Simulation summary

[r²SCAN+rVV10] GaAu3Pd4 (space group I4/mmm): shear modulus μ = 44 GPa, Young's modulus E = 122 GPa
[DFT (r2SCAN)] SnAg3Pd6 (space group P2/m): shear modulus μ = 41 GPa, Young's modulus E = 112 GPa
[r²SCAN+rVV10] C12H5N18 (space group P-1): shear modulus μ = 18 GPa, Young's modulus E = 45 GPa
[r²SCAN+rVV10] Sn2Cu2La3 (space group Immm): shear modulus μ = 26 GPa, Young's modulus E = 69 GPa
[DFT (r2SCAN)] Ni2Ca3O6 (space group I4/mmm): shear modulus μ = 67 GPa, Young's modulus E = 175 GPa
[DFT (r2SCAN)] ZnSr2S3 (space group Pnma): shear modulus μ = 32 GPa, Young's modulus E = 79 GPa
[r²SCAN+rVV10] Cu2AgCsCl4 (space group I222): shear modulus μ = 5 GPa, Young's modulus E = 12 GPa
[DFT (r2SCAN)] Ca2Ge7O16 (space group P-4b2): shear modulus μ = 35 GPa, Young's modulus E = 97 GPa